Simulation summary

Task: estimate the DFT-r2SCAN result for the 119Sn Mössbauer effect in Ta$_{5}$Ga$_{2}$Sn [No. 140].
Answer: isomer shift against CaSnO3 or SnO2 (Sn) 1.43 mm/s, quadrupole splitting (Sn) -0.46 mm/s, field gradient Vzz (Sn) 5.58 ×10²¹ V/m² and field gradient's asymmetry (Sn) 0.00

Task: estimate the DFT-r2SCAN result for the 119Sn Mössbauer effect in Ni$_{9}$SnGe$_{2}$ [No. 123].
Answer: isomer shift against CaSnO3 or SnO2 (Sn) 1.43 mm/s, quadrupole splitting (Sn) -0.17 mm/s, field gradient Vzz (Sn) 2.05 ×10²¹ V/m² and field gradient's asymmetry (Sn) 0.00

Task: estimate the r²SCAN+rVV10 result for the 119Sn Mössbauer spectrum of Zn2SnTe4 [P-42m].
Answer: isomer shift against CaSnO3 or SnO2 (Sn) 1.89 mm/s, quadrupole splitting (Sn) 0.01 mm/s, field gradient Vzz (Sn) -0.152 ×10²¹ V/m² and field gradient's asymmetry (Sn) 0.00

Task: estimate the DFT-r2SCAN result for the 119Sn Mössbauer effect in CeNiSnH [No. 62].
Answer: isomer shift against CaSnO3 or SnO2 (Sn) 1.83 mm/s, quadrupole splitting (Sn) -1.11 mm/s, field gradient Vzz (Sn) 13.1 ×10²¹ V/m² and field gradient's asymmetry (Sn) 0.41

Task: estimate the DFT-r2SCAN result for the 119Sn Mössbauer effect in Y$_{2}$SnGe$_{2}$ [No. 127].
Answer: isomer shift against CaSnO3 or SnO2 (Sn) 2.44 mm/s, quadrupole splitting (Sn) 1.58 mm/s, field gradient Vzz (Sn) -19.1 ×10²¹ V/m² and field gradient's asymmetry (Sn) 0.00

Q: What does DFT-r2SCAN give for the 119Sn Mössbauer effect in YPt$_{2}$Sn [No. 63]?
A: The isomer shift against CaSnO3 or SnO2 (Sn) is 1.69 mm/s, the quadrupole splitting (Sn) is -0.90 mm/s, the field gradient Vzz (Sn) is 10.8 ×10²¹ V/m² and the field gradient's asymmetry (Sn) is 0.05.

Q: What does r²SCAN+rVV10 give for the 119Sn Mössbauer effect in CsBiSn$_{2}$Br$_{8}$ [No. 2]?
A: The isomer shift against CaSnO3 or SnO2 (Sn) is 3.81 mm/s, the quadrupole splitting (Sn) is 1.04 mm/s, the field gradient Vzz (Sn) is -12.2 ×10²¹ V/m² and the field gradient's asymmetry (Sn) is 0.36.

Task: estimate the r²SCAN+rVV10 result for the 119Sn Mössbauer effect in NaLiSnSe$_{2}$ [No. 12].
Answer: isomer shift against CaSnO3 or SnO2 (Sn) 3.14 mm/s, quadrupole splitting (Sn) 1.22 mm/s, field gradient Vzz (Sn) -14.7 ×10²¹ V/m² and field gradient's asymmetry (Sn) 0.16

Q: What does DFT-r2SCAN give for the 119Sn Mössbauer spectrum of IrSnBi [F-43m]?
A: The isomer shift against CaSnO3 or SnO2 (Sn) is 2.00 mm/s and the quadrupole splitting (Sn) is 0.00 mm/s.

Task: estimate the DFT-r2SCAN result for the 119Sn Mössbauer spectrum of Cu6SnGe [Pmm2].
Answer: isomer shift against CaSnO3 or SnO2 (Sn) 1.56 mm/s, quadrupole splitting (Sn) -0.21 mm/s, field gradient Vzz (Sn) 2.53 ×10²¹ V/m² and field gradient's asymmetry (Sn) 0.24

Q: What does DFT-r2SCAN give for the 119Sn Mössbauer effect in Au$_{6}$ZnSn [No. 12]?
A: The isomer shift against CaSnO3 or SnO2 (Sn) is 2.40 mm/s, the quadrupole splitting (Sn) is 0.48 mm/s, the field gradient Vzz (Sn) is -5.74 ×10²¹ V/m² and the field gradient's asymmetry (Sn) is 0.06.

Task: estimate the DFT-r2SCAN result for the 119Sn Mössbauer effect in Ti$_{2}$Co$_{2}$Sn [No. 166].
Answer: isomer shift against CaSnO3 or SnO2 (Sn) 1.26 mm/s, quadrupole splitting (Sn) 0.24 mm/s, field gradient Vzz (Sn) -2.95 ×10²¹ V/m² and field gradient's asymmetry (Sn) 0.00